Calculated properties

PdMg₁₁Y (C2/m) was studied in r²SCAN, where its 4d-projected electron count per Y site in the occupied bands equals 2.7, its yttrium 4d band centre (filled states only, Fermi level at zero) equals -1.12 eV, its 4d-projected electron count per Pd site in the occupied bands equals 9.7 and its palladium 4d band centre (filled states only, Fermi level at zero) equals -3.13 eV.
Al₂Fe₃La (P6/mmm) was studied in r²SCAN, where its average imaginary part of the interband relative permittivity (800–2500 nm) equals 34.
PdIrY₂C (P4/mmm) was studied in r²SCAN, where its EFG tensor eigenvalue Vzz for C equals -3.65 ×10²¹ V/m² and its ηQ(C) equals 0.00.
Within r2SCAN+rVV10, ScCuTe₂ (P2/m) is found to have an optical absorption per unit volume of a small spherical particle in water between 400 and 700 nm of 11 μm²/μm³ and an optical absorption per unit volume of a small spherical particle in water between 700 and 1350 nm of 2.9 μm²/μm³.
HgMnS₄C₄N₄ (I4̄) was studied in r²SCAN, where its Bader partial charge averaged over Hg sites equals 0.64 e, its Bader partial charge averaged over Mn sites equals 1.58 e, its Bader partial charge averaged over C sites equals 0.59 e, its Bader partial charge averaged over N sites equals -1.44 e and its Bader partial charge averaged over S sites equals 0.30 e.
Within r2SCAN shifted to the HSE06 gap, SnAgTlF₆ (P312) is found to have a photon energy hν at the 1 per micron onset of direct absorption of 5.27 eV, a theoretical energy difference ΔE (absorption onset minus band gap) of 0.63 eV, a photon energy hν at the 10 per micron onset of direct absorption of 6.50 eV, a direct absorption coefficient at 589 nm of 0.00 per μm and a theoretical maximum power conversion efficiency of a 0.5 μm thick solar cell from direct absorption of 0.0 %.
Within r²SCAN, SnPd₃Sc₄ (R3̄m) is found to have a density of states at the Fermi energy of 0.65 per eV per atom.
SnCrAgSe₄ (Imma) was studied in r²SCAN, where its C11 equals 94.6 GPa, its C12 equals 39.1 GPa, its C13 equals 50.2 GPa, its C22 equals 113 GPa, its C23 equals 58.1 GPa and its C33 equals 86.5 GPa.
Zn₃PtNb₁₂ (Pmmm) was studied in r²SCAN, where its intraband plasma frequency equals 3.16 eV, its Fermi velocity vF (rms) equals 2.67 ×10⁵ m/s, its resistivity–mean free path product (ρλ) equals 14.7 ×10⁻¹⁶ Ω m², its minimum plasma frequency equals 2.55 eV, its maximum Drude plasma frequency equals 3.65 eV and its product of resistivity and electron mean free path along the most favourable axis equals 11.2 ×10⁻¹⁶ Ω m².
AlGa₆Ag₂ (R3) was studied in r²SCAN, where its reflectance at a wavelength of 450 nm equals 84 %, its reflectance at a wavelength of 550 nm equals 83 %, its reflectance at a wavelength of 633 nm equals 84 % and its reflectance at a wavelength of 650 nm equals 84 %.
TlAuBr2Cl2 (C2/c) was studied in r2SCAN+rVV10, where its DOS-weighted average of E − E_VBM over occupied Br 4p states equals -1.50 eV, its 3p-projected electron count per Cl site in the occupied bands equals 5.3 and its DOS-weighted average of E − E_VBM over occupied Cl 3p states equals -2.06 eV.
Hf₃Sc₂YN₆ (C2/m) was studied in r²SCAN, where its modulus of rigidity equals 175 GPa, its elastic modulus (E) equals 421 GPa, its Poisson's ratio equals 0.20, its calculated density equals 9.23 g/cc, its K equals 235 GPa and its elastic anisotropy index Aᵁ equals 0.03.
Zn₂Ni₄La (I4/mmm) was studied in r²SCAN, where its 5d-projected electron count per La site in the occupied bands equals 2.8, its lanthanum 5d band centre (filled states only, Fermi level at zero) equals -2.87 eV, its 4f-projected electron count per La site in the occupied bands equals 0.3, its lanthanum 4f band centre (filled states only, Fermi level at zero) equals -1.63 eV, its 3d-projected electron count per Ni site in the occupied bands equals 9.0 and its nickel 3d band centre (filled states only, Fermi level at zero) equals -1.54 eV.
Within r2SCAN+rVV10, Tb6NiBr10 (P-1) (remark: 4f levels left out) is found to have a dE_g/dP of -96.2 meV/GPa, a theoretical slope of Eg versus the natural logarithm of volume of 2.17 eV, a theoretical hydrostatic deformation potential of the lowest direct gap (dE/d ln V) of 2.32 eV and a K of 22.6 GPa.
CdTlKCl₆ (P312) was studied in r2SCAN+rVV10 shifted to the HSE06 gap, where its n∞ equals 1.79, its ion-clamped dielectric constant equals 3.19, its refractive index at 589 nm equals 1.83, its optical birefringence (λ → ∞) equals 0.017, its birefringence (λ = 589 nm) equals 0.021 and its Abbe's number equals 23.
Within r2SCAN+rVV10, KCeSiS4 (P21/m) is found to have a 3p-projected electron count per S site in the occupied bands of 4.7 and a DOS-weighted average of E − E_VBM over occupied S 3p states of -3.29 eV.